Computed values

monoclinic P21/c Hf0.5Zr0.5O2 with 18.8% cation-site In doping and 4.69% of O sites vacant for charge compensation (no applied stress, one SQS realization with cell contents Hf13Zr13In6O61) was studied in r2SCAN meta-GGA (remark: not checked against measurements; the polar phase is strongly distorted; a more distorted form of the stress-free polar phase is lower), where its energy relative to the polar Pca21 phase equals -56.9 meV per formula unit. tetragonal (P42/nmc) ZrO2 doped with 6.25 at.% Si (cation basis) (no applied stress, one SQS realization with cell contents Zr30Si2O64) was studied in HSE06 on r²SCAN+rVV10 geometries (remark: the same calculation in r2SCAN+rVV10 missed its lab check), where its energy relative to the polar Pca21 phase equals -31.5 meV per formula unit. antipolar Pbca Hf0.5Zr0.5O2 co-doped with 6.25% Y and 3.12% Ge on the cation sublattice and charge-compensated by 1.56% vacancies on the O sublattice (no applied stress, one SQS realization with cell contents Zr15Hf14Y2GeO63) was studied in HSE06 on r²SCAN+rVV10 geometries (remark: not checked against measurements), where its energy relative to the polar Pca21 phase equals -1.5 meV per formula unit. tetragonal (P42/nmc) HfO2 with Be on 9.38% of the cation sites and compensating vacancies on 4.69% of the O sites (stress-free, one quasi-random Hf29Be3O61 cell) was studied in r2SCAN meta-GGA (remark: the same calculation in r2SCAN+rVV10 missed its lab check; the polar phase is strongly distorted; a more distorted form of the stress-free polar phase is lower; the tetragonal cell is distorted, and is tetragonal only on average), where its energy relative to the polar Pca21 phase equals -81.4 meV per formula unit. Within DFT-LDA, monoclinic P21/c ZrO2 with 6.25% cation-site Ba doping and 3.12% of O sites vacant for charge compensation (no applied stress, one SQS realization with cell contents Zr30Ba2O62) (remark: not checked against measurements) is found to have an energy relative to the polar Pca21 phase of -14.1 meV per formula unit. Within DFT-LDA, monoclinic (P21/c) ZrO2 where Gd and Sc occupy 6.25% and 6.25% of the cation sites and compensating vacancies occupy 3.12% of the O sites (no applied stress, one SQS realization with cell contents Zr28Gd2Sc2O62) (remark: not checked against measurements; a more distorted form of the stress-free polar phase is lower) is found to have an energy relative to the polar Pca21 phase of -25.7 meV per formula unit. tetragonal (P42/nmc) ZrO2 with La on 12.5% of the cation sites and compensating vacancies on 3.12% of the O sites, with the dopants filling adjacent cation planes in turn, normal to the polar phase's a axis (stress-free, Zr28La4O62 cell) was studied in r²SCAN+rVV10 (remark: this method missed its lab check; a more distorted form of the stress-free polar phase is lower; the tetragonal cell is distorted, and is tetragonal only on average), where its energy relative to the polar Pca21 phase equals -49.9 meV per formula unit. charge-compensated Sc-doped tetragonal ZrO2 (P42/nmc) with Sc on 6.25% of cation sites and vacancies on 1.56% of O sites (no applied stress, one SQS realization with cell contents Zr30Sc2O63) was studied in GGA-PBEsol (remark: the same calculation in r2SCAN+rVV10 missed its lab check), where its energy relative to the polar Pca21 phase equals 10.0 meV per formula unit.